First-principles data

We ran DFT (r2SCAN) on a free-standing 5.01 nm thick (100) film of Ir (Fm-3m) (26 atomic layers, 300 K, current along [011], by projection on atomic spheres) and found that its share of the ballistic conductance (layer 13 from the top) is 3.8 %. When bismuth on the gallium site in gallium monophosphide (GaP) is calculated with hybrid DFT (HSE06), the highest stable charge is 2 e and the lowest stable charge is 0.00 e. When vacancy-mediated copper diffusion in Mo$_3$Al (Pm$\bar{3}$n) (on Mo's site, paired with a vacancy of Mo) is calculated with RPBE on r²SCAN geometries (remark: the same calculation in r2SCAN missed its lab check; an upper bound), the activation energy of diffusion at a fixed vacancy concentration is 2.26 eV. When ZrO$_2$:Ga (6.25 cat%) in the monoclinic P21/c phase with compensating V_O on 1.56% of sites (clamped to the polar phase's (111) plane at +3% biaxial strain, in its own lowest orientation, one quasi-random Zr30Ga2O63 cell) is calculated with HSE06 on r²SCAN+rVV10 geometries (remark: not checked against measurements; the polar phase is strongly distorted), the energy relative to the polar Pca21 film is -18.5 meV per formula unit. We ran TASK on r²SCAN+rVV10 geometries on (001)-oriented tetragonal P4mm PbTiO$_3$ sandwiched between SrO-terminated SrRuO$_3$(001) (bottom) and Al(001) (top), with the electrodes shorted (17 cation planes thick, ending in TiO2, cubic perovskite SrRuO3 and fcc Al strained to fit the film, abrupt single-domain model, polarized away from the top interface, reached by spontaneous reversal from the opposite polarity) (remark: not checked against measurements; an electrode reconstructed; carriers spilled into the film in r2SCAN+rVV10, so barriers and fields reflect a pinned band edge, not the interface) and found that its out-of-plane electric field in the film (negative if it opposes the polarization) is 0.1 MV/cm. When gaseous PtBr (name: platinum monobromide) is calculated with G0W0@ωB97X-D3(BJ)//ωB97X-D3(BJ) (remark: not checked against measurements), the binding energy of occupied level 1 (counted from the highest, with levels of like energy grouped) is 9.3 eV, the binding energy of occupied level 2 (counted from the highest, with levels of like energy grouped) is 9.6 eV, the binding energy of occupied level 3 (counted from the highest, with levels of like energy grouped) is 10.0 eV, the binding energy of occupied level 4 (counted from the highest, with levels of like energy grouped) is 10.4 eV, the binding energy of occupied level 5 (counted from the highest, with levels of like energy grouped) is 11.6 eV and the binding energy of occupied level 6 (counted from the highest, with levels of like energy grouped) is 12.3 eV. When a defect pair of zinc on the gallium site and zinc on the gallium site in beta-gallium sesquioxide (in its lowest form at each charge) is calculated with DFT (r2SCAN) (remark: not checked against measurements), the relaxation volume (charge 0) is 8.4 Å³, the slope of the formation energy with tensile biaxial strain in the (001) plane (charge 0) is -206 meV/% and the slope of the formation energy with tensile strain under uniaxial stress along [100] (charge 0) is -118 meV/%. When gaseous HSCH2CH2SH (name: 1,2-ethanedithiol) is calculated with binary-encounter-Bethe (BEB) theory on G0W0 levels//ωB97X-D3(BJ) (remark: not checked against measurements), the electron energy at the peak of the ionization cross section is 66 eV. We ran TASK on r²SCAN geometries on Sn-substituted GaSb (F-43m, 3.12% Sn occupancy on the Sb site, 5.5×10²⁰ cm⁻³) (periodic array of neutral dopants, at the undoped r2SCAN+rVV10 lattice, no spin-orbit coupling) (remark: not checked against measurements) and found that its Fermi level below the valence band edge is 0.263 eV and its Fermi level below the conduction band edge is 1.128 eV. We ran DFT (PBEsol) on the band of the bend of NH bonded to three Hf (the higher in wavenumber of 2 such; one mode per cell) at the reacting site after the step N-H* + HfCl4 → N-HfCl3* + HCl on aminated monoclinic HfO2(001), with 3.8 bridging NH2 and 3.8 bridging OH per nm² (1.1 nm² cell) (remark: such values missed their lab check in r2SCAN+rVV10; the product may have lower forms) and found that its harmonic wavenumber is 728 cm-1. When a single Al adatom at a close-packed step of fcc Co(100) is calculated with transition-state theory on r²SCAN+rVV10 with RPBE's prefactor (remark: this method missed its lab check on barriers; the program warned about an electronic state), the rate per path of hopping on the terrace (25 °C) is 16000 s⁻¹, the rate per path of hopping on the terrace (100 °C) is 820000 s⁻¹, the rate per path of hopping on the terrace (250 °C) is 7.3e+07 s⁻¹ and the rate per path of hopping on the terrace (400 °C) is 8.9e+08 s⁻¹. When a shorted capacitor of wurtzite Al0.86Sc0.14N (0001) between Ta(111) electrodes (8 cation planes thick, ordered alloy with zigzag chains of the rarer cation, bcc Ta strained to fit the film, abrupt single-domain model, planes counted from the interface that the polarization points away from) is calculated with r²SCAN+rVV10 (remark: not checked against measurements; an electrode reconstructed), the density of states at the Fermi level in cation plane 7 is 0.0055 per eV per cation and the density of states at the Fermi level in cation plane 8 is 0.041 per eV per cation. When an ordered monolayer of the amine C6H7N (R-NH2 → RNH2*, R = phenyl) on clean Rh(111) (4.02 molecules per nm², 2 per cell) is calculated with r²SCAN+rVV10 on rev-vdW-DF2 geometries (remark: this kind of calculation missed its lab check; such changes were mostly too negative), the change in work function on coating is -2.49 eV. When the reaction HCl(g) → Cl(surface) + 1/2 H2(g) on initially bare 4H-SiC(11-20), after adsorbing 7.5 Cl per nm² (1.07 nm² cell) is calculated with rev-vdW-DF2//r²SCAN+rVV10 (remark: r2SCAN+rVV10 missed its lab check on metals), the mean reaction energy (from zero up to this coverage) is -1.21 eV. We ran PBEsol on r²SCAN geometries on Ni migration by the vacancy mechanism in HfC (Fm-3m) (on C's site, paired with a vacancy of C, rich limits set by the pure elements or spontaneous vacancies, ignoring other compounds) (remark: the same calculation in r2SCAN missed its lab check; diffusion in real samples may be far faster) and found that its activation energy of diffusion with equilibrium vacancies (Hf-rich) is 2.83 eV and its activation energy of diffusion with equilibrium vacancies (C-rich) is 4.05 eV. When titanium solute at the Σ9 (114)[1$\bar{1}$0] coincidence-site-lattice symmetric tilt boundary in bcc tungsten (one solute atom per 0.85 nm²) is calculated with DFT (r2SCAN) (remark: not checked against measurements), the free-surface segregation energy from a substitutional site in bulk W (negative if bound) (solute at its most stable site on either fracture surface) is -0.64 eV. We ran r²SCAN with half a core hole on an O atom (of a hydroxyl; neighbours Ga at 1.86 Å (which has 4 O), Zn at 2.00 Å (4 O); H at 0.975 Å; 0.97 Å from the defect) at interstitial H (charge +1; as a hydroxyl; nearest metals Ga at 2.4 Å, Zn at 2.4 Å, Ga at 2.9 Å, Zn at 3.0 Å and In at 3.3 Å) in amorphous oxide with a metal composition of In:Ga:Zn = 2:1:2 (1 eV broadening, energy scale calibrated to ZnO's measured peak) (remark: not checked against measurements; a learned potential made the glass) and found that its peak cross-section of the O K-edge absorption (1st of 4 peaks) is 1.32 Mb, its peak cross-section of the O K-edge absorption (2nd of 4 peaks) is 1.33 Mb, its peak cross-section of the O K-edge absorption (3rd of 4 peaks) is 0.81 Mb and its peak cross-section of the O K-edge absorption (4th of 4 peaks) is 0.59 Mb. We ran DFT (r2SCAN) on amorphous Cu$_{50}$Ta$_{50}$ with one Cu atom replaced by In (mean over sites) (remark: a learned potential made the glass) and found that its Bader charge of In is -0.17 e, its Bader volume of In is 17.6 Å³, its magnetic moment of In is 0 μB and its distance from In to its nearest atom is 2.52 Å. We ran r²SCAN with HSE06 band edges on Se on N's site in wurtzite InN (P63mc) (with the pure elements as reservoirs) (remark: an unsure finite-size correction; not converged with the cell's size; not checked against measurements) and found that its formation energy with Fermi level in mid gap is -1.21 eV and its most stable charge with Fermi level in mid gap is 1 e. We ran RPBE + transition-state theory with a kT/h prefactor on near-interface regular Hf–O bond, a-HfO$_2$ on a-SiO$_2$ (0.9 Å into the amorphous HfO2 from interface 2, total charge 0, reaction: Hf-O + H2 → Hf-H + H-O) (remark: one path at one site in one model; the bonds that change differ from those named; not checked against measurements) and found that its log10 of the zero-point-corrected forward rate per second (at 125 °C) is -3.4, its log10 of the zero-point-corrected forward rate per second (at 400 °C) is 3.5, its log10 of the zero-point-corrected reverse rate per second (at 125 °C) is 5.3 and its log10 of the zero-point-corrected reverse rate per second (at 400 °C) is 8.6. When a W vacancy near the interface of amorphous HfO$_2$ on monolayer WSe$_2$ (3.2 Å into the monolayer WSe2 from interface 1, at a site bonded to 6 Se) is calculated with TASK (remark: one site in one model; the carrier is trapped on other atoms nearby; not converged with the cell's size; a broken-symmetry spin state; the same calculation in HSE06 missed its lab check), the effective correlation energy U (charge -3) is -0.34 eV. When rhodium on the zirconium site in zirconium(III) nitride (ZrN) (Fm$\bar{3}$m) is calculated with DFT (r2SCAN) (remark: not checked against measurements), the solution energy (against bulk Rh and bulk Zr) is 4.24 eV. We ran r²SCAN+rVV10 on the band of the W-F stretch of F bonded to W (the lower in wavenumber of 2 such; one mode per cell) at the reacting site after the step O-H* + O-WF5* → (O)2WF4* + HF (earlier: WF6 binds at O-H and loses F as HF) on amorphous InGaZnO$_4$ surface with 6.9 OH groups per nm² (1.2 nm² cell) (remark: not checked against measurements; one small patch, and a learned potential made the glass; the product may have lower forms) and found that its infrared intensity (per cell, field normal to the surface) is 17 km/mol. We ran hybrid DFT (HSE06) on a defect pair of the hydrogen interstitial and a substitutional sulfur dopant in carbon (C) (Fd$\bar{3}$m) (net spin 0 μB at charge +1 and 1 μB at charge 0) and found that its transition level above valence band (+1/0) is 4.04 eV and its transition level below conduction band (+1/0) is 1.25 eV. We ran DFT (r2SCAN) on rhodium aluminide (RhAl) (Pm$\bar{3}$m) (in shear on (110) along [001], other stresses relaxed) and found that its strain normal to the plane (at 1.4% shear strain) is 0.0 %, its strain normal to the plane (at 3.5% shear strain) is 0.2 %, its strain normal to the plane (at 7% shear strain) is 0.7 %, its strain normal to the plane (at 10.5% shear strain) is 1.4 %, its strain normal to the plane (at 14% shear strain) is 2.5 % and its strain normal to the plane (at 17.5% shear strain) is 3.6 %. We ran r²SCAN+rVV10 on the band of the Hf-O stretch of O bonded to Hf and Si (mixed with the symmetric Si-Cl stretch of Cl bonded to Si; skeletal bend at Si bonded to three Cl and O; one mode per cell) at the reacting site after the step Hf-O-H* + SiCl4 → Hf-O-SiCl3* + HCl (earlier: HfCl4 binds at O-H and loses Cl as HCl, then H2O replaces the grafted group's Cl with OH, releasing HCl (three times)) on hydroxylated α-cristobalite SiO$_2$(101) (single silanols, 4.9 OH/nm²) (1.6 nm² cell) (remark: the product may have lower forms) and found that its mean length of the stretching bonds is 1.968 Å, its Cartesian force constant between the bond's two atoms (along the bond) is 16.9 eV/Å² and its share of the named motion in the band is 40 %. We ran DD-r²SCAN on vanadium on the lanthanum site in hexagonal lanthanum sesquioxide (P$\bar{3}$m1) (net spin 2 μB at charge 0 and 3 μB at charge -1) (remark: one vibration describes it poorly; such values missed their lab check) and found that its Huang Rhys factor (charge 0, from the geometry of charge -1) is 47, its effective phonon energy (charge 0, along the 0/-1 configuration coordinate) is 50 meV and its effective phonon energy (charge -1, along the 0/-1 configuration coordinate) is 18 meV. We ran harmonic transition-state theory on r²SCAN+rVV10//rev-vdW-DF2 on adsorbed Ru(CO)$_4$ splitting into adsorbed Ru(CO)$_3$ and adsorbed CO on the Al-terminated (100) facet of RuAl, precovered with 1.9 CH$_3$CH(CH$_2$)CH$_3$ nm⁻² (1.07 nm² cell) (remark: the same calculation in rev-vdW-DF2 missed its lab check on clean surfaces' barriers; an adsorbed state may be short-lived; it may split as it lands; may be too fast, as any rise to the separated fragments isn't counted) and found that its log10 of the forward rate constant in s⁻¹ (200 °C) is 13.0, its log10 of the forward rate constant in s⁻¹ (300 °C) is 12.9 and its log10 of the forward rate constant in s⁻¹ (400 °C) is 12.9. When a defect pair of the hydrogen interstitial and zinc on the tin site in rutile tin(IV) oxide (P4$_2$/mnm) (charge -1, C1 symmetry, atom: the defect's H, with 1 O as neighbours) is calculated with DFT (r2SCAN), the distance H···O (to the nearest acceptor that the O-H faces) is 1.94 Å, the distance O···O (to the nearest acceptor that the O-H faces) is 2.77 Å and the angle O-H···O (to the nearest acceptor that the O-H faces) is 141 degrees. When a Cl atom (bonded to Ti, and to Zr of the surface; one of 3 alike) of intact adsorbed TiCl4 on clean monoclinic ZrO$_2$($\bar{1}$11) surface (coverage 0.75 per nm²) is calculated with PBEsol ΔSCF on r²SCAN+rVV10 geometries (remark: not checked against measurements), the core-level Cl 2p3/2 binding-energy shift (relative to Cl bonded to Ti in gaseous TiCl4) is -1.98 eV. We ran ωB97M-V/C-PCM//B3LYP-D4 on NH$_4$⁺-assisted cleavage by F⁻ of the Si–O bond in a Si(OSiH$_3$)$_3$-OH cluster representing SiO$_2$ in water (3 further explicit waters, etchant at 1 mol/L, its parts already together, associative path) (remark: this method missed its lab check) and found that its Gibbs energy of the intermediate relative to the separated reactants (adduct, 25 °C) is 23.5 kJ/mol, its Gibbs energy of the second transition state relative to the separated reactants (Si-O breaks and H transfer, 25 °C) is 54.5 kJ/mol and its Gibbs energy of the product complex relative to the separated reactants (25 °C) is 41.0 kJ/mol. When a defect pair of fluorine on the oxygen site and boron on the magnesium site in magnesium monoxide (MgO) (charge +1, spin 1/2, about Cs symmetry, nucleus: O with 6 Mg at 2.10 to 2.12 Å, 3.0 Å from the atom with the most spin) is calculated with hybrid DFT (HSE06), the principal ¹⁷O hyperfine value (smallest in size) is -6.88 MHz, the principal ¹⁷O hyperfine value (middle in size) is -6.89 MHz, the principal ¹⁷O hyperfine value (largest in size) is -8.05 MHz and the core-polarization part of the isotropic ¹⁷O hyperfine coupling is -0.10 MHz.